Computed values

bare W(110) slab, C atom (bonded to H and 2 C, and to W of the surface; one of 2 alike) of intact adsorbed Pt(MeCp)Me3, adsorbed at a surface density of 0.88 × 10¹⁴ per cm² | r²SCAN on r²SCAN+rVV10 geometries (remark: partly dissociated, with a bond stretched by over 18%; at best metastable, as a reacted form is lower) | ground-state Bader charge of C -0.28 e | C Bader charge (core-hole state, incl. hole charge) -1.18 e | Bader electrons gained by the adsorbate upon core-hole creation (overestimates the charge transfer) 0.87 | max–min spread in initial-state C 1s chemical shifts among like atoms 0.14 eV
Pd in place of one Si atom 3.0 Å below the Co/Si-terminated CoSi(100) surface | r²SCAN+rVV10 on rescaled rev-vdW-DF2 geometries (remark: the same calculation in rev-vdW-DF2 missed its lab check on pure metals; the slab may have a lower magnetic state) | segregation energy relative to the equivalent site 4.4 Å below the surface (negative if this site is favored) -0.04 eV
amorphous indium-zinc oxide (5:1 In:Zn), metal atom (of those within 4 Å) whose 1s level changes most at an O vacancy (charge +2) | r²SCAN ΔSCF (remark: not checked against measurements; a learned potential made the glass; some sites aren't minima in HSE06; some sites include a lasting rearrangement of the glass) | 1-standard-deviation spread of the In 3d XPS chemical shift over the 28 sites at which that atom is indium 0.27 eV
reaction Ru(acac)3* → Ru(acac)2* + acac* on Al-terminated RuAl(100) precovered with 11.2 H per nm², 1.61 nm² cell, acac: acetylacetonate | optB88-vdW//rev-vdW-DF2 (remark: the same calculation in rev-vdW-DF2 missed its lab check on clean surfaces' barriers; the clean surface's value is doubtful) | ETS(covered) − ETS(clean), both relative to the gas phase -1.49 eV
a-In2O3, In atom (with a share of the trapped electrons; neighbours O at 2.15, 2.17 and 2.31 Å; nearest metal In at 2.99 Å; 1.66 Å from the defect) at an O vacancy with one H 2.5 Å away (charge -1; as H on metal; the missing O was bonded to 3 In; the metals nearest to the vacant site are In at 1.7 Å, In at 2.0 Å, In at 2.5 Å, In at 3.3 Å and In at 4.0 Å) | r2SCAN (remark: a learned potential made the glass; it may ionize in a larger cell; metals trap two of the electrons, and in HSE06 such forms are almost never as stable as charge +1) | gain ΔNs in sphere-integrated s-state occupation, referenced to the same atom in the defect-free system 0.16
SiMe3(NMe2) adsorbed on Si(111), with one OH on each top Si atom, molecular adsorption, coverage 0.87 nm⁻² | RPBE-D3//r²SCAN+rVV10 (remark: not checked against measurements; an idealized termination) | adsorption energy, defined as E(adsorbate/surface) − E(surface) − E(free adsorbate) -0.72 eV
initially clean rutile GeO2(110) with 2.8 adsorbed HCl molecules per nm², 1.07 nm^2 surface supercell | HSE06//r²SCAN+rVV10 (remark: sensitive to the slab's thickness) | energy of the highest occupied electronic state in the slab's upper half, with the vacuum level at zero -9.08 eV | conduction band minimum of the slab's upper half relative to vacuum -4.64 eV
initially bare tetragonal SrTiO3(001), SrO-ended, after replacing 2.5 O per nm² by S, 1.21 nm^2 surface supercell | rev-vdW-DF2//r²SCAN+rVV10 | change in the vacuum level from the unmodified surface, with potentials aligned deep in the slab 1.77 eV
SiH2I2* → SiH2I* + I* on Si-terminated CoSi2(111) with 3.4 EtCp nm⁻² preadsorbed, cell cross-section 1.49 nm^2 | harmonic transition-state theory on optB88-vdW//rev-vdW-DF2 (remark: the same calculation in rev-vdW-DF2 missed its lab check on clean surfaces' barriers; the layer has a lower arrangement that the search missed; a lower path may have been missed; no saddle, and the path may rise further) | log10 of the forward rate constant in s⁻¹ at 200 °C -8.3 | log10 of the forward rate constant in s⁻¹ at 300 °C -4.4 | log10 of the forward rate constant in s⁻¹ at 400 °C -1.6 | log10(reaction probability per collision from the gas) at 300 °C, site blocking by the layer ignored -16.1
AlN(0001) surface with three F atoms per four surface Al atoms, surface Al atom (bonded to 3 N; 2.0 Å below the adsorbate-free surface's top heavy atom) beside intact adsorbed MoO2Cl2, adsorbed at a surface density of 1.00 × 10¹⁴ per cm² | r²SCAN ΔSCF on r²SCAN+rVV10 geometries (remark: its lab check passed, but had no case like this; the slab has an unscreened polarization field; the slab's own field lowers the top's lines by roughly 0.55 eV against the substrate's; a bond of the surface opens) | Al 2p3/2 core-level shift with respect to the substrate line 0.70 eV | Al 2p3/2 initial-state shift vs. the substrate line 0.52 eV
amorphous SiBCN with 8 at.% H (Si28B24N54C8H10 model), reaction B-N + HBr → B-Br + H-N of one molecule with one B-N bond, for a typical B–N bond of 1.44 Å, with 2 N and 1 C neighbors on the attacked B and 2 B and 1 Si on the leaving N, whose other bonds make angles of 98° and 129° with this bond | transition-state theory on r²SCAN+rVV10 (remark: not checked against measurements; the glass is a bond-switching model; the attacked bond doesn't fully break; no tunnelling or back reaction) | log₁₀ A (pre-exponential factor A in s⁻¹, with zero-point correction, 25 °C) 14.0 | log₁₀ A (pre-exponential factor A in s⁻¹, with zero-point correction, 400 °C) 13.5 | log₁₀ A (pre-exponential factor A in s⁻¹, with zero-point correction, 900 °C) 13.4
(110) In0.5Ga0.5As capped with Al2O3, O atom (bonded to 3 Al at 1.76 to 1.86 Å; 3.3 Å from the defect's centre; 1.7 Å into the amorphous Al2O3 from the interface) at a Ga dangling bond (backed by three As) with added F (charge 0; 0.6 Å into the In0.5Ga0.5As from the interface) in a stack | HSE06 ΔSCF (remark: atoms' shifts narrowly missed their lab check; one small model of the interface; the alloy is an ordered stand-in) | O 1s core-level shift (CLS) referenced to the same atom in the defect-free cell -0.39 eV
bare InAs(110), Zn atom (in C2H5Zn; bonded to C, and to As of the surface) of the adsorbed product of the step ZnEt2 → ZnEt* + Et*, coverage 0.64 per nm² | HSE06 ΔSCF on r²SCAN+rVV10 geometries (remark: its lab check passed, but had no case like this; its calibration, in a metal, may not carry over; the product may have lower forms) | EB(Zn 2p3/2) (adsorbate-free surface E_vac = 0, calibrated to one experimental line) 1027.27 eV
clean alpha-Al2O3 (1-102), ordered monolayer of the alcohol C18H38O (R-OH → RO* + H*, R = octadecyl, H* on a surface anion), 2-molecule cell, 2.74 molecules/nm² | optB88-vdW on rev-vdW-DF2 geometries (remark: not checked against measurements) | reaction energy per molecule relative to the uncoated surface and gas-phase molecules (negative = favorable) -3.83 eV
aluminum arsenide (space group F-43m), relaxed [100] tensile loading at a fixed hydrostatic pressure of −2 GPa, stress and strain measured from equilibrium at that pressure | HSE06 on r²SCAN geometries (remark: on a coarse k-mesh that may miss the band edges) | band gap at the r2SCAN maximum stress 0.00 eV
the aqueous oxidation of the Si-P bond of Si(OH)3-PH2 (a cluster model of phosphorus-doped silicon) by HO2⁻, 3 further explicit waters, etchant at 1 mol/L, multistep oxidation | PBE0-D3(BJ)/SMD//B3LYP-D4 (remark: this method missed its lab check) | activation free energy at 25 °C (largest rise from the reactants or any earlier minimum) 49.5 kJ/mol | log10 of the Eyring rate constant per bond (s⁻¹) at 25 °C and 1 M etchant 4.1
α-cristobalite SiO2(101) with 4.9 single silanols per nm², N atom (in C8H24N4O3Ta; bonded to 2 C and Ta; accepting an H bond from O; N-C 1.46 Å, N-Ta 1.99 Å) of the adsorbed product of the step O-Ta(NMe2)4* + O3 → O-Ta(NMe2)3(NMeCH2-OOOH)* (earlier: Ta(NMe2)5 binds at O-H and loses NMe2 as HNMe2), coverage 0.61 per nm² | PBEsol ΔSCF on r²SCAN+rVV10 geometries (remark: its lab check passed, but had no case like this; the product may have lower forms) | EB(N 1s) (adsorbate-free surface E_vac = 0, calibrated to one experimental line) 404.24 eV
germanium-I, As on a lattice site complexed with a monovacancy, most stable configuration of each charge state | r2SCAN (remark: the spin is unsure) | lowest principal value of the elastic dipole tensor for q = -1, EF = E_VBM (positive = expansive) -10.4 eV | middle eigenvalue of the elastic dipole tensor, charge state -1, EF at the valence band maximum (positive for lattice expansion) -10.4 eV | largest principal value of the elastic dipole tensor in charge state -1 with the Fermi level at the VBM (positive for lattice expansion) -1.1 eV
diffusive transport of titanium along the Rh(111)/TiN(111) coincidence interface (TiN terminated by N), commensurate 16:13 interface supercell, rotated 13.9°, TiN strained -0.4%/-0.4% | PBEsol (remark: the same calculation in r2SCAN missed its lab check; an idealized interface) | energy of substitutional Ti above the most favourable Ti configuration there 0.00 eV | relative energy of the substitutional Ti–vacancy pair on Rh sites, referenced to the most stable Ti state there 0.69 eV
zinc-blende-phase ZnO alloyed with Se on 2.08% of the anion sublattice, Zn48O47Se cell at its equilibrium lattice parameters | r²SCAN+rVV10 (remark: not checked against measurements) | ΔE relative to wurtzite 15.5 meV per formula unit
amorphous HfO2 with 6.7 F per nm², surface F atom (bonded to Hf; accepting an H bond from O; 0.7 Å below the adsorbate-free surface's top heavy atom; one of 2 alike) beside intact adsorbed HCOOH, coverage 0.84 per nm² | PBEsol ΔSCF on r²SCAN+rVV10 geometries (remark: its lab check passed, but had no case like this; one small patch, and a learned potential made the glass; the surface is metastable, as it has a lower form; at best metastable, as a reacted form is lower; a bond of the surface opens) | EB(F 1s) (adsorbate-free surface E_vac = 0, calibrated to one experimental line) 690.44 eV
amorphous gallium-zinc oxide (1:2 Ga:Zn), O atom (bonded to 1 Ga and 3 Zn; 3.88 Å from the defect) at an O vacancy holding two H (charge +2; as one H on metal and a hydroxyl; the missing O was bonded to 2 Ga and 1 Zn; nearest metals Ga at 1.9 Å, Ga at 1.9 Å, Ga at 2.9 Å, Zn at 3.0 Å and Zn at 3.3 Å) | HSE06 on r²SCAN geometries (remark: such values missed their lab check; a learned potential made the glass) | ¹⁷O quadrupole coupling C_Q (eQV_zz/h) 2.22 MHz
bare Ru(0001) slab, N atom (bonded to O and Co, and to 2 Ru of the surface) of intact adsorbed Co(CO)3(NO), adsorbed at a surface density of 0.99 × 10¹⁴ per cm² | r²SCAN ΔSCF on r²SCAN+rVV10 geometries (remark: not checked against measurements; partly dissociated, with a bond stretched by over 18%) | N 1s BE shift (adsorbate-free surface WF added, ref. N bound to O and Co in Co(CO)3(NO) gas) -4.60 eV | initial-state part of the N 1s shift (relative to N bonded to O and Co in gaseous Co(CO)3(NO), after adding the adsorbate-free surface's work function) -1.38 eV | final-state (screening) part of the N 1s shift (relative to N bonded to O and Co in gaseous Co(CO)3(NO), after adding the adsorbate-free surface's work function) -3.22 eV
β-Si3N4(0001) surface with 6.0 NH2/nm² and 6.0 NH/nm², reaction N-H* + Ti(OMe)4 → N-Ti(OMe)3* + MeOH (first ligand exchange), slab area 1.50 nm² per cell | r²SCAN+rVV10 | length of the newly formed Ti–N bond in the product 1.89 angstrom
hydrogenated amorphous carbon (a-C:H) with 36% H (modelled as C96H54), reaction C-C + HBr → C-Br + H-C of one molecule with one C-C bond, at one 1.58 Å bond picked for a low transition state, with the attacked C bonded to 4 C, and the leaving C to 1 H and 2 C at angles of 110° and 125° to the bond, at the transition state | r²SCAN+rVV10 (remark: the glass is a bond-switching model; a higher saddle may lie on the way) | imaginary frequency (rest of the glass fixed) 42 1/cm | internuclear distance r(C–C), attacked atom to leaving atom 2.82 angstrom | interatomic distance from the attacked C center to the Br of the reacting molecule 2.66 angstrom | Br(molecule)–H(transferred) distance 2.64 angstrom | separation between the departing carbon and the hydrogen being transferred 1.08 angstrom
bare Al(111) slab, C atom (in C11H10Co2O5; bonded to 3 H and C; one of 3 alike) of the adsorbed product of the step CCTBA → CO* + C11H10Co2O5* (CCTBA dissociates at its Co-C bond), adsorbed at a surface density of 0.91 × 10¹⁴ per cm² | PBEsol ΔSCF on r²SCAN+rVV10 geometries (remark: its lab check passed, but had no case like this; the product may have lower forms) | C 1s binding energy (referenced to the Fermi level, calibrated to one measured line) 284.62 eV
perovskite BaTiO3 with 1 Y for Ba and 1 Al for Ti in 8 formula units, one quasi-random cell, stress-free, space group Cm, pseudocubic axes a ≤ b ≤ c | r²SCAN+rVV10 (remark: not checked against measurements; the cell is polar, so this may be a frozen ferroelectric's response; includes local shifts around the defects) | formal-charge ionic polarization 21.3 μC/cm2
Ni2Al3 (space group P-3m1), P interstitial defect, alternative low-energy site, P kicks out a host Al atom and occupies its site, coordinated by 5 Ni and 4 Al, 0.19 Å from the nearest ideal Al position, with host Al displaced off-lattice | r²SCAN+rVV10 on rescaled r²SCAN geometries (remark: not checked against measurements) | ZPE-uncorrected site energy measured from the r2SCAN-preferred phosphorus site (coordination of 6 Ni and 4 Al, host aluminum displaced off the lattice sites) 0.16 eV
amorphous multicomponent oxide with In, Ga and Zn cations in a mole ratio of 4:2:3, Ga atom (neighbours O at 1.84 and 1.88 Å; H at 1.56 and 1.67 Å; nearest metal Zn at 2.93 Å; 1.55 Å from the defect) at an O vacancy holding two H (charge 0; as two H on metals; the missing O was bonded to 1 In, 1 Ga and 2 Zn; nearest metals Ga at 1.6 Å, Zn at 1.9 Å, In at 2.5 Å, Zn at 2.7 Å and Zn at 3.4 Å) | r2SCAN (remark: such values missed their lab check; a learned potential made the glass) | ⁷¹Ga quadrupole coupling C_Q (eQV_zz/h) -21.6 MHz | EFG asymmetry parameter η 0.08
amorphous multicomponent oxide with In, Ga and Zn cations in a mole ratio of 1:3:6, Ga atom (with a share of the trapped electrons; neighbours O at 1.89, 1.93 and 1.95 Å; nearest metal Zn at 2.55 Å; 2.29 Å from the defect) at interstitial H (charge -1; as a hydroxyl; nearest metals Ga at 2.3 Å, Zn at 2.3 Å, Zn at 2.6 Å, Zn at 2.7 Å and Zn at 2.8 Å) | HSE06 on r²SCAN geometries (remark: such values missed their lab check; a learned potential made the glass; metals trap two of the electrons, and in HSE06 such forms are almost never as stable as charge +1; the sign means little, as η is near 1) | ⁷¹Ga quadrupole coupling C_Q (eQV_zz/h) -21.1 MHz | EFG asymmetry parameter η 0.89
baddeleyite (zirconia), Si substitutional on Zr complexed with a Ti substitutional on Zr, charge -1, spin 1/2, about C1 symmetry, nucleus: O with 1 Ti at 2.12 Å and 3 Zr at 2.14 to 2.26 Å, 2.12 Å from the atom with the most spin | HSE06 | isotropic hyperfine parameter a for ¹⁷O 2.64 MHz | uniaxial hyperfine constant b of the oxygen-17 nucleus (A∥ = a + 2b) -2.18 MHz | quadrupolar coupling constant χ of oxygen-17 -0.82 MHz | EFG asymmetry parameter η 0.37 | net unpaired spin inside the atomic Voronoi polyhedron 0.015 electrons | l = 1 component of the spin population in the atom's PAW sphere 0.001 electrons
I-transfer step from adsorbed Al(CH3)I to the Cu(111) surface, Al(CH3)I* → Al(CH3)* + I* | r²SCAN+rVV10//rev-vdW-DF2 (remark: this method puts whole depositions too far uphill; a bond is so stretched that an adsorbate may be little more than its pieces) | reaction energy with each species adsorbed separately -0.06 eV